DFT results

reaction Si(OH)(CH3)2(OSi(OH)3) + HF = SiF(OH)(CH3)2 + Si(OH)4 (aqueous, as written), 1 mol dm⁻³ in pure water, undissociated forms, no explicit solvent
functional: r²SCAN-D4/SMD//B3LYP-D4
remark: checked against only a few measurements; the continuum hydrates HF too weakly
Gibbs free energy of reaction at 25 °C: -41.9 kJ/mol

wz-GaN with a cation-site Gd concentration of 16.7%, (0001)-oriented film at -2% biaxial strain, single Ga40Gd8N48 special quasirandom structure, monodomain
functional: PBEsol
remark: not checked against measurements
piezoelectric modulus e33: 0.74 C/m²
piezoelectric modulus e31: -0.64 C/m²
piezoelectric modulus e15: -0.47 C/m²
clamped-film piezoelectric coefficient e31,f: -0.92 C/m²

α-cristobalite SiO2(101) with 4.9 Q3 silanols (single Si-OH) per nm², reaction O-Zr(NEtMe)3* + H2O → O-Zr(NEtMe)2(OH)* + HNEtMe (co-reactant's ligand exchange; following O-H* + Zr(NEtMe)4 → O-Zr(NEtMe)3* + HNEtMe; the grafted Zr is bonded to one O and one OH of the surface), in-plane supercell area 1.63 nm²
functional: RPBE//r²SCAN+rVV10
remark: not checked against measurements
adsorption energy prior to reaction, negative for binding: -0.27 eV
reaction energy ΔE, separated reactants → separated products: -1.20 eV

adsorbed CH2CCH2 on Al/Rh-terminated RhAl(110)
functional: detailed balance with unit sticking on RPBE//rev-vdW-DF2
remark: the same calculation in rev-vdW-DF2 missed its lab check on binding energies
log₁₀ of the desorption rate coefficient in s⁻¹ at 200 °C: 11.4
log₁₀ of the desorption rate coefficient in s⁻¹ at 300 °C: 12.4
log₁₀ of the desorption rate coefficient in s⁻¹ at 400 °C: 13.2

underdense amorphous InGaZnO4 of density 5.24 g/cm³, O atom (bonded to 2 In and 1 Zn; 1.60 Å from the defect) at interstitial H (charge +1; as a hydroxyl; nearest metals Zn at 2.4 Å, In at 2.5 Å, In at 2.7 Å, In at 2.7 Å and Zn at 3.6 Å)
functional: LAK on r²SCAN geometries
remark: such values missed their lab check; a learned potential made the glass
NQCC C_Q for ¹⁷O: 3.72 MHz

O at an asymmetric GB (Σ75, 52.2°, (3 -4 0)/(2 -11 10)) in NiAl (CsCl prototype), minimum-energy arrangement found, solute density 3.25 atoms nm⁻²
functional: r²SCAN + Landauer transport
remark: this method missed its lab check on pure metals' clean boundaries; includes any change in the boundary's own structure; a lower structure may exist; may depend on the cell's size; may not be converged
change in specific resistance relative to the clean grain boundary: 0.292 fΩ m²

HF-exposed a-HfO2 (initially 6.7 OH/nm²), HF uptake 3.3 nm⁻², 1.20 nm² slab cell
functional: r²SCAN+rVV10
remark: a rebuilt layer, which a real surface needn't reach; one patch of a glass that a learned potential made
highest occupied energy level in the top half of the slab with respect to vacuum: -6.31 eV
E_LUMO − E_vac for the upper half of the slab: -1.72 eV

amorphous Al2O3 with 7.2×10¹⁴ OH/cm², reaction O-[C4H12NSi]* + MoOF4 → O-MoOF3* + [C4H12NSi]F at a full inhibitor layer of bis(dimethylamino)dimethylsilane (bound by SiMe2(NMe2)2 + H* → SiC4H12N* + C2H7N; 1.8 per nm²), 10 Pa gas pressure, 1.11 nm² cell
functional: transition-state theory on rev-vdW-DF2//r²SCAN+rVV10
remark: not checked against measurements; from a constrained structure, not a true saddle; one patch of a glass that a learned potential made; other bonds change too; the slab has a lower form; with estimated vibrations
log10 of the site-normalized net reaction rate in s⁻¹ at 250 °C, with competing channels neglected: -5.3
log10 of the site-normalized net reaction rate in s⁻¹ at 400 °C, with competing channels neglected: -4.2
log10 of the site-normalized net reaction rate in s⁻¹ at 550 °C, with competing channels neglected: -3.5

F atom loss from gas-phase TeOF2⁻ to give TeOF⁻
functional: ωB97M-V//ωB97X-D3(BJ)
remark: not checked against measurements
dissociation energy (T = 0 K): 4.19 eV

Mo(CH2CCH2)Cp(CO)2 adsorbed on Mo(111)
functional: rev-vdW-DF2
net charge of the adsorbed species by Bader analysis: -2.66 e
work function change upon adsorption at one adsorbate per 1.55 nm²: -0.33 eV
top harmonic vibrational frequency of the adsorbed species: 3165 cm^-1

(001) SnF4 surface, reaction Sn(acac)* + F* + Sn(acac)2(g) → Sn(acac)2* + SnF(acac)(g) at a top Sn atom (originally bonded to 6 F), 1.65 nm² slab cell
functional: rev-vdW-DF2//r²SCAN+rVV10
remark: not checked against measurements
ΔE_uptake of the ligand: -0.46 eV

RhSi (Pnma), (001) top surface, current along [010], single crystal with fully diffuse surfaces
functional: r²SCAN + a Boltzmann size-effect model
remark: not checked against measurements; its bulk resistivity comes from a calculation that missed its lab check
electrical resistivity as a 5 nm thin film at 295 K: 33.3 uOhm cm
electrical resistivity as a 10 nm thin film at 295 K: 28.2 uOhm cm
electrical resistivity as a 20 nm thin film at 295 K: 25.8 uOhm cm

N dangling bond (backed by two Si) near the interface of SiO2 on Si3N4 (model 2), 1.2 Å into the a-Si3N4 from interface 2
functional: HISS
remark: one site in one model; shallow levels aren't counted
equilibrium trap charge state with EF at Ev of a-Si3N4: 1 e
q at EF = E_CBM of amorphous Si3N4: -1 e

gallium phosphide (F-43m, No. 216), Zr substituting for Ga at the (110) antiphase boundary, after a lateral shift from the ideal structure, charge state +1
functional: PBEsol on rescaled r²SCAN geometries (VASP)
remark: not checked against measurements; the reference site may not be converged
segregation energy at the site closest to the fault plane (negative = bound): 0.341 eV
ΔE_seg (most favorable site near the fault, negative = segregation favored): -0.128 eV

gaseous Ta(NH2)3⁺, doublet, cation of: triamidotantalum
functional: ωB97X-D3(BJ)
Ta–N distance (center to ligand): 1.926 angstrom
bond angle ∠(N–Ta–N): 120 °

antipolar o-ZrO2 (Pbca) with Ge substituted at 6.25% of the cation sites, +2% biaxial strain relative to the polar phase's (111) plane, lowest-energy orientation for this phase, one Zr30Ge2O64 SQS cell
functional: r²SCAN+rVV10
volume per cation: 34.18 Å³
(σxx + σyy)/2 with z along the plane normal, tensile positive: 7.2 GPa

rock-salt TiN (Fm-3m), Au on Ti's site
functional: r2SCAN
remark: not checked against measurements
V_rel: 7.8 Å³
(dE_f/dε_∥)_min over orientations, (001) biaxial strain, tension positive: -228 meV/%
maximum dE_f/dε over defect orientations for biaxial tensile strain in the (001) plane: -220 meV/%
minimum ∂E_form/∂ε over orientations, uniaxial tension along [100] with lateral relaxation: -96 meV/%
maximum ∂E_form/∂ε over orientations, uniaxial tension along [100] with lateral relaxation: -90 meV/%

β-silicon nitride (P6_3/m, No. 176), Ti_Si-H_i pair, in the q = +1 charge state
functional: r2SCAN
remark: such values missed their lab check
ΔEB(N 1s) w.r.t. perfect bulk (initial-state approx., 1 atom, 2.9 Å from defect center): 0.65 eV
ΔEB(N 1s) w.r.t. perfect bulk (initial-state approx., 1 atom, 3.3 Å from defect center): 0.64 eV
ΔEB(N 1s) w.r.t. perfect bulk (initial-state approx., 1 atom, 3.5 Å from defect center): 0.69 eV

gas-phase ion-pair formation e⁻ + SiMe2(nPr) → SiMe2⁻ + nPr⁺ (rearranged) + e⁻
functional: r²SCAN-D4//ωB97X-D3(BJ)
remark: not checked against measurements
minimum energy thermochemically required for the reaction at 0 K: 9.20 eV

HZO (P2_1, No. 4), As_O defect, ordered alloy, substitution at a 2a site surrounded by 2 zirconium, 1 hafnium and 1 oxygen atoms, on average 2.21 Å away
functional: r²SCAN with HSE06 band edges
remark: this method missed its lab check
upper limit of the stable charge-state range: 7 e
lowest stable charge state: -1 e

gas-phase DEA channel SnCl3(OAc) + e⁻ → SnCl2(OAc)⁻ (rearranged) + Cl
functional: B2GP-PLYP-D3(BJ)//ωB97X-D3(BJ)
remark: not checked against measurements
minimum energy thermochemically required for the reaction at 0 K: -0.41 eV

upward diffusion of subsurface hydrogen at the Al/Sc-terminated (111) facet of Al3Sc, hydrogen at 1.1 atoms per nm², moving from its lowest energy minimum at depths of 2.15 to 4.3 Å to its lowest at depths up to 2.15 Å
functional: rev-vdW-DF2
remark: not checked against measurements
ZPE-uncorrected overall barrier: 0.11 eV
zero-point energy correction to the barrier: -0.02 eV
attempt frequency at 300 °C: 9.3e+12 s⁻¹

gas-phase ion-pair formation e⁻ + ZnEt(NHMe) → Zn(NHMe)⁻ + C2H5⁺ + e⁻
functional: r²SCAN-D4//ωB97X-D3(BJ)
remark: not checked against measurements
minimum energy thermochemically required for the reaction at 0 K: 9.83 eV

*SiH3N(C(CH3)(NCH3))(CH3) → *SiH2N(C(CH3)(NCH3))(CH3) + *H over Ir(111)
functional: rev-vdW-DF2
remark: this method missed its lab check; it probably has a faster way to split; no saddle, as the path falls straight to the products; a reactant or product has no intact minimum; further bonds break past the saddle
apparent activation energy along the proposed path, relative to the reactant in the gas phase: -3.49 eV

fluorine substituting for oxygen in amorphous indium gallium zinc oxide (In:Ga:Zn = 2:1:1), at an O position whose bonds to In were 2.10, 2.17, 2.19 and 2.38 Å long before the defect was created
functional: HISS
remark: a learned potential made the glass; not checked against measurements; one site in one model; the ion has left its site, so it's more like an interstitial near a neutral vacancy
(+/-) thermodynamic transition level below the conduction band edge: -0.44 eV

wurtzite GaN (P63mc), F on N's site next to F on N's site, in its lowest form at each charge
functional: HSE06
remark: the pair may not be bound; not checked against measurements
lowest principal value of the defect elastic dipole, q = +4, Fermi energy at the valence-band maximum (expansion positive): 12.3 eV
median eigenvalue of Pij for q = +4 and EF = Ev (positive = lattice expansion): 24.1 eV
P_max(q = +4, EF = E_VBM), largest eigenvalue of the elastic dipole tensor (positive = expansion): 25.7 eV

H-terminated Si(001)-(2×1), band of the wag of GeH2 bonded to two Si (mixed with the twist of GeH2 bonded to two Si; one mode per cell) at the reacting site before the step H* + H* → H2(g) (with one atom from each of two neighbouring top atoms that aren't dimerised (SiH-H and GeH-H); each site atom also has an outer H), 2.4 nm² per periodic cell
functional: r²SCAN+rVV10
share of the assigned vibration in the band: 76 %

gaseous ReO(NMe2), name: (dimethylamido)oxorhenium
functional: ωB97M-V//ωB97X-D3(BJ)
Re 6s component of the MO emptied upon vertical ionization: 49 %
Re 5d component of the MO emptied upon vertical ionization: 44 %
O 2p component of the MO emptied upon vertical ionization: 5 %
RMS radius of the orbital vacated by vertical ionization: 1.6 angstrom

O vacancy in a sandwich of monoclinic HfO2(010) between W(110) electrodes, site in the monoclinic-phase HfO2 film with 3 Hf bonds, 6.3 Å from the electrode's outermost plane at interface 1, 9.4×10¹³ cm⁻²
functional: LAK
remark: one site in one model; another charge is nearly as low
defect charge state with EF aligned to the electrode Fermi level: 1 e
defect-to-electrode electron transfer (Bader charge analysis): 0.27

isolated neutral F–V atom pair, lowest-lying state found, measured from the free-atom dissociation limit
functional: scalar-relativistic CCSD(T)
remark: not checked against measurements
interaction energy at a separation of 0.45 Å: 650.0 eV
interaction energy at a separation of 0.5 Å: 467.5 eV
interaction energy at a separation of 0.6 Å: 244.6 eV
interaction energy at a separation of 0.7 Å: 134.6 eV
interaction energy at a separation of 0.8 Å: 78.08 eV
interaction energy at a separation of 0.9 Å: 46.25 eV

the aqueous cleavage of the Si-As bond of SiH2(OH)-AsH2 (a cluster model of arsenic-doped silicon) by OH⁻, 3 further explicit waters, etchant at 1 mol/L, associative path
functional: LC-ωPBE-D3(BJ)/SMD//B3LYP-D4
remark: this method missed its lab check; the change with temperature is unreliable
base-10 logarithm of the per-bond Eyring rate in s⁻¹ at 80 °C and an etchant concentration of 1 mol L⁻¹: 4.6

magnesium oxide (Fm-3m, No. 225), P_O defect, 1 × 10²⁰ cm⁻³ neutral defects, each with 1 unpaired spin
functional: HSE06 (partly with r²SCAN force constants) + T-matrix and Boltzmann transport
remark: the same calculation in r2SCAN missed its lab check; leaves out scattering by the defect's spin or reorientation; the change in the bonds probably reaches beyond the atoms calculated
average defect scattering rate of 2 THz phonons from the force-constant difference alone: 1.9 ns⁻¹
average defect scattering rate of 3 THz phonons from the force-constant difference alone: 13 ns⁻¹
average defect scattering rate of 4 THz phonons from the force-constant difference alone: 62 ns⁻¹
average defect scattering rate of 6 THz phonons from the force-constant difference alone: 330 ns⁻¹
average defect scattering rate of 8 THz phonons from the force-constant difference alone: 220 ns⁻¹
average defect scattering rate of 12 THz phonons from the force-constant difference alone: 250 ns⁻¹